Computed values

formula, case, method, remark, Ge(attacked)–S(leaving) distance [Å], Ge–Br_mol distance at the attacked Ge [Å], distance between the Br of the molecule and the transferred H [Å], r(leaving S···transferred H) [Å]
amorphous GeS2, "reaction Ge-S + HBr → Ge-Br + H-S of one molecule with one Ge-S bond, at one 2.21 Å bond picked for a low transition state, with the attacked Ge bonded to 4 S, and the leaving S to 2 Ge at an angle of 99° to the bond, with the molecule beside it, before it reacts", r2SCAN+rVV10, a learned potential made the glass, 2.21, 3.84, 1.47, 4.99